DFT results

## BaY2CuO5 (Pnma)
r2SCAN meta-GGA results
electron density of states mass: 13 m_e
effective density of conduction states at 300 K: 1.2e+21 per cm³
distance to the next conduction band of its spin: 0.00 eV
hole mass: 20 m_e
hole density of states mass: 15 m_e
effective density of valence states at 300 K: 1.5e+21 per cm³